Simulation summary

crystal; space group; system; method; remark; result
single Ti_Si substitution 5.1 Å below the Si-terminated (021) surface of C49-TiSi2; -; axes a < c < b; rev-vdW-DF2; "this method missed its lab check on pure metals; the real surface would probably be partly covered by its own adatoms"; substitutional formation energy E_form (Ti supplied by solid titanium, Si removed to solid silicon) 1.22 eV
(100) surface of rock salt (Fm-3m) AlN; -; with water at a chemical potential of -1.5 eV from a free molecule's energy at 0 K, lowest termination found; r2SCAN+rVV10; this method missed its lab check; surface formation energy 0.93 J/m2
ruthenium monosilicide; Pm-3m; Ti diffusing interstitially; r2SCAN; -; "net Bader charge of the Ti atom in the transition state 1.14 e; local magnetic moment on Ti in the transition state 0 μ_B; saddle-point relaxation volume 29.6 Å3; closest Ti-Ru contact in the saddle-point configuration 2.16 Å; closest Ti-Si contact in the saddle-point configuration 2.25 Å"
elementary step cyclo[C(CHCHO)CHCHCHCH]* → cyclo[C(CHCO)CHCHCHCH]* + H* on the Rh(100) surface; -; -; rev-vdW-DF2; not checked against measurements; energy change of the surface reaction, each species adsorbed on its own -0.03 eV
zinc-blende gallium monophosphide; -; Sb replacing Ga, net spin 0 μB at charge 0 and 1 μB at charge -1; r2SCAN + one-dimensional multiphonon theory with HSE06 coupling; "one charge would lose its carrier to a band; such values missed their lab check badly, and real capture can be far faster"; σn(T = 300 K) for direct multiphonon capture of an electron at a defect of charge 0 3.7e-16 cm²
amorphous In3GaZn2O8 capped with amorphous HfO2; -; "O atom (bonded to 1 Ga at 1.84 Å and 2 Hf at 2.07 to 2.25 Å; 2.6 Å from the defect's centre; 0.7 Å into the amorphous HfO2 from the interface) at an O vacancy (charge +2; 0.5 Å into the amorphous In3GaZn2O8 from the interface) in a stack"; PBEsol ΔSCF on HSE06 geometries; "atoms' shifts narrowly missed their lab check; one small model of the interface; includes a wider rearrangement of the stack"; "ΔEB(O 1s) relative to the same atom in the defect-free system 0.54 eV; O 1s ΔBE, initial-state part (with defect minus without, same atom) 0.55 eV; final-state term of ΔEB(O 1s) relative to the same atom in the defect-free model -0.01 eV"
indium monophosphide; F-43m; ordered alloy formed by replacing 1 out of every 8 In atoms with Al, neutral In7AlP8 cell of symmetry F-43m, in tension along [111], other stresses relaxed; r2SCAN; -; "lateral strain ε_lat normal to the plane containing the load axis and [1-10] at 1% longitudinal tensile strain -0.2 %; lateral strain ε_lat normal to the plane containing the load axis and [1-10] at 2.5% longitudinal tensile strain -0.5 %; lateral strain ε_lat normal to the plane containing the load axis and [1-10] at 5% longitudinal tensile strain -1.0 %; lateral strain ε_lat normal to the plane containing the load axis and [1-10] at 7.5% longitudinal tensile strain -1.4 %; lateral strain ε_lat normal to the plane containing the load axis and [1-10] at 10% longitudinal tensile strain -1.7 %; lateral strain ε_lat normal to the plane containing the load axis and [1-10] at 12.5% longitudinal tensile strain -1.9 %"
chlorine-on-oxygen substitutional defect in amorphous indium-gallium-zinc oxide (In:Ga:Zn molar ratio of 1:1:2); -; at an O site originally bonded to Zn at 1.93 Å, Zn at 2.01 Å, In at 2.08 Å, Zn at 2.11 Å, Fermi level at the conduction band minimum, against ½Cl2 and ½O2; HISS; "a learned potential made the glass; not checked against measurements; one site in one model; includes a lasting rearrangement of the glass"; E_f (q = +1) 1.55 eV
a-In–Ga–Zn–O with cation ratio In:Ga:Zn = 3:2:1; -; "O atom (bonded to 1 In and 2 Ga; 2.43 Å from the defect) at an O vacancy with one H 2.3 Å away (charge -1; as H on metal; the missing O was bonded to 2 In and 2 Ga; the metals nearest to the vacant site are In at 1.8 Å, Ga at 2.2 Å, In at 2.4 Å, Ga at 2.4 Å and In at 2.8 Å)"; r2SCAN; "not checked against measurements; a learned potential made the glass; metals trap two of the electrons, and in HSE06 such forms are almost never as stable as charge +1; without the cell's charged background, about 0.2 eV higher per unit of positive charge; with the core hole its sign may differ"; "initial-state oxygen 1s core-electron binding energy minus its mean value in the film without defects 0.01 eV; initial-state O 1s core-level binding energy shift relative to the same atom in the defect-free structure 0.14 eV"
diplatinum silicide; I4/mmm; freestanding (101) thin film (t = 0.66 nm), 6 atomic layers, both faces Pt-terminated and cut 0.82 Å above the next Si layer; RPBE on rescaled r2SCAN geometries; this method missed its lab check on elements' work functions; workfunction ϕ 4.81 eV
reactant complex of the gas-phase ligand exchange ScCp2Cl + Al(CH3)3 → Sc(CH3)CpCl + Al(CH3)2Cp; -; singlet; PBE0-D3(BJ)//ωB97X-D3(BJ); not checked against measurements; H − H(separated reactants) at 298 K -113.0 kJ mol⁻¹
carbon interstitial near the interface of nitrided SiO2 on polar 4H-SiC surfaces; -; 0.6 Å into the amorphous SiO2 from interface 2, the C face, (000-1), of 4H-SiC against nitrided SiO2, bonded to 1 C + 1 O at charge +2, bonded to 1 C + 1 O + 1 Si at charge -2, Fermi level at the VBM of 4H-SiC, against graphite; r2SCAN; "one site in one model; includes a wider rearrangement of the stack; the defect moves or rebonds away from this site; not checked against measurements"; "E_f (q = -1) 4.85 eV; E_f (q = -2) 8.49 eV"
reaction IrCp(CO)2* → IrCp(CO)* + CO* on Ir(111) precovered with 5.6 NH per nm²; -; 1.61 nm² cell; harmonic transition-state theory on r2SCAN+rVV10//rev-vdW-DF2; "the same calculation in rev-vdW-DF2 missed its lab check on clean surfaces' barriers; the layer rearranges into a lower form than its reference; the layer has a lower arrangement that the search missed; counts from the reactant's rearranged layer; the top may be too high, as its layer is in a higher form than the reactant's; the search may have missed a lower arrangement of the layer; may be too fast, as any rise to the separated fragments isn't counted"; "base-10 logarithm of the forward reaction rate constant in s⁻¹ at 200 °C 5.8; base-10 logarithm of the forward reaction rate constant in s⁻¹ at 300 °C 7.0; base-10 logarithm of the forward reaction rate constant in s⁻¹ at 400 °C 7.8"
monolayer of MoS2 with S replaced by Cl at 1.4 per nm²; -; recoil ejection of MoCl from the surface, kick along the outward normal to the group MoCl as a whole with ligands that it shared with its neighbours, which has 5 Mo-S and 2 Cl-Mo bonds to the surface and whose Mo lies 1.77 Å below the highest atom, 1.40 nm² cell at 0 K, one trajectory after a recoil of 15.32 eV; r2SCAN molecular dynamics; -; "peak restoring force on the MoCl group 10.52 eV/Å; distance risen by the MoCl when the restoring force peaks 0.65 Å; ejection angle from the surface normal as the MoCl clears the surface 48 deg; lateral kinetic energy of MoCl as it clears the surface 0.80 eV; kinetic part of the MoCl rovibrational energy at escape 0.04 eV; slab kinetic energy as MoCl clears the surface 2.09 eV"
Ge(100)-2×1 with both atoms of every dimer capped by a single H; -; reaction Ge-H* + Ta(NMe2)5 → Ge-Ta(NMe2)4* + HNMe2 (ligand exchange on a hydrogen-ended surface), 1.28 nm² cell; ωB97M-V//r2SCAN+rVV10; not checked against measurements; "adsorption energy prior to reaction, negative for binding -0.99 eV; energy of reaction between isolated reactants and isolated products -0.73 eV"
ordered Hf0.5Zr0.5O2; Pc; interstitial N atom, net spin 0 μB at charge +5 and 1 μB at charge +4, in a metastable form at charge +4; HISS; "one charge is never the lowest (negative U); an unsure charge correction; a lower structure may be missing"; "mass-weighted lattice relaxation ΔQ between the +5 and +4 charge states 6.09 amu^½ Å; largest atomic displacement between the +5 and +4 charge states 0.73 Å"
disilicon dinitride oxide; Cmc2_1; complex formed by C replacing N and a N antisite on the O site, charge +1, spin 1/2, about C1 symmetry, nucleus: Si with 1 O at 1.61 Å, 2 N at 1.72 to 1.73 Å and 1 C at 1.89 Å, 2.93 Å from the atom with the most spin; DD-PBE0 on HSE06 geometries; -; net unpaired spin inside the atomic Voronoi polyhedron 0.031 electrons
bare Pt(111); -; "surface Pt atom (bonded to 9 Pt, and to Br of the adsorbate; level with the adsorbate-free surface's top heavy atom; one of 3 alike) beside reacted HBr (split into Br (on Pt) and H (on Pt)), coverage 0.94 per nm²"; RPBE ΔSCF on r2SCAN+rVV10 geometries; other products may be lower; "Pt 4f7/2 core-level binding energy (CLBE, Fermi-level reference, aligned to one measured peak) 70.95 eV; EB(Pt 4f7/2) − EB(substrate Pt 4f7/2) -0.11 eV"
a-In–Ga–Zn–O with cation ratio In:Ga:Zn = 5:1:6; -; O atom (bonded to 2 In and 1 Ga at 1.85 to 2.17 Å), defect-free, quenched sample 6; r2SCAN with semicore states; "such values missed their lab check; a learned potential made the glass"; nuclear quadrupole coupling constant C_Q of ¹⁷O 3.29 MHz
Al7BN8; Cm; interstitial Ag atom, an ordered alloy; r2SCAN; "the spin is unsure; a lower state may be missing"; "unpaired-spin count for q = +4 1; unpaired-spin count for q = +3 0.0; unpaired-spin count for q = +2 1; unpaired-spin count for q = +1 0.0; unpaired-spin count for q = 0 1; unpaired-spin count for q = -1 0.0"
the reaction Co(CH2CHCH2)(CO)3* → Co(CH2CHCH)(CO)3* + H* on Co(0001); -; -; harmonic transition-state theory on r2SCAN+rVV10//rev-vdW-DF2; "the same calculation in rev-vdW-DF2 missed its lab check on barriers; its magnetic state may differ from rev-vdW-DF2's; it probably has a faster way to split"; "log10(k_rev/s⁻¹) at 300 °C, per site at unit coverages 1.5; log₁₀ of the surface reaction probability per collision from the gas phase at 300 °C 0.0"
clean (0001) face of Al2O3 in the alpha phase; -; "surface Al atom (bonded to 3 O, and to N of the adsorbate; 0.4 Å above the adsorbate-free surface's top heavy atom; Al-O 1.73 to 1.75 Å, Al-adsorbate N 1.94 Å) beside intact adsorbed Ta(NMe2)5, coverage 0.73 per nm²"; r2SCAN ΔSCF on r2SCAN+rVV10 geometries; "its lab check passed, but had no case like this; partly dissociated, with a bond stretched by over 18%; its calibration, in a metal, may not carry over; at best metastable, as a reacted form is lower"; Al 2p3/2 core-level binding energy (CLBE, from the surface's pre-adsorption vacuum level, aligned to one measured peak) 77.63 eV
interstitial H near the amorphous Al2O3/β-Ga2O3(-201) interface; -; 0.2 Å into the β-Ga2O3 from interface 1, bonded to 1 O at charge +1, bonded to 3 Al at charge -1; HSE06; "one site in one model; this method missed its lab check"; one third of the trace of the 1H hyperfine tensor A, atom with the most spin, charge state 0 843.2 MHz
wurtzite GaN; P63mc; Pt on Ga's site, charge -1, spin 1, about C3v symmetry, nucleus: Ga with 4 N at 1.91 to 1.97 Å, 3.18 Å from the atom with the most spin, mean of 6 alike; HSE06; the isotropic part lacks core polarization; "smallest-magnitude principal value of the ⁶⁹Ga hyperfine tensor -11.6 MHz; intermediate-magnitude principal value of the ⁶⁹Ga hyperfine tensor -13.5 MHz; largest-magnitude principal value of the ⁶⁹Ga hyperfine tensor -14.7 MHz"